Computed values

We ran DFT-HSE06 on interstitial Si near the interface of HfO2/SiO2 on Si(001) (1.3 Å into the amorphous HfO2 from interface 2, the first interface of SiO2 with HfO2, bonded to 1 Hf + 3 O at charge +2, bonded to 3 O + 1 Si at charge 0) (remark: one site in one model; one charge is only metastable; includes a wider rearrangement of the stack; its depth differs with its charge; this method missed its lab check) and found that its (+1/0) charge transition level above the Si VBM is 1.20 eV, its depth of the (+1/0) transition level below the Si conduction band edge is -0.07 eV, its +1/0 trap level above the valence band edge of amorphous SiO2 is 4.70 eV, its trap level (+1/0) below EC of a-SiO2 is 2.77 eV, its +1/0 trap level above the valence band edge of amorphous HfO2 is 4.39 eV and its trap level (+1/0) below EC of a-HfO2 is 1.16 eV. We ran DFT-r2SCAN on interstitial Si near the interface of SiO2 on Si(001) (model 3) (2.3 Å into the amorphous SiO2 from interface 1, bonded to 2 O + 2 Si at charge +2, bonded to 3 Si at charge -2) (remark: one site in one model; one charge is only metastable; its depth differs with its charge; the same calculation in HSE06 missed its lab check) and found that its (-1/-2) charge transition level above the Si VBM is 1.93 eV. We ran DFT-HSE06 on the near-interfacial P_Si defect with H incorporated in HfO2-on-Si(001) (3.1 Å into the Si from interface 1, the upper (001) face of Si against HfO2) (remark: one site in one model; a metastable level; its depth differs with its charge; this method missed its lab check) and found that its (+1/0) charge transition level above the Si VBM is 0.08 eV. When the near-interfacial P_Si defect with H incorporated in Si4O5N2-on-Si(001) (7.7 Å into the Si from interface 1) is calculated with TASK (remark: one site in one model; a metastable level in HSE06; its depth differs with its charge; the same calculation in HSE06 missed its lab check), the (+2/+1) charge transition level above the Si VBM is 0.17 eV. We ran TASK on V_Si near the Si2N2O/Si(001) interface (3.5 Å into the Si from interface 1, at a site bonded to 4 Si) (remark: one site in one model; a nearby site is lower; a lower state of another sort isn't counted; a broken-symmetry spin state; the same calculation in HSE06 missed its lab check) and found that its (0/-1) charge transition level above the Si VBM is 0.50 eV and its (-1/-2) charge transition level above the Si VBM is 0.91 eV.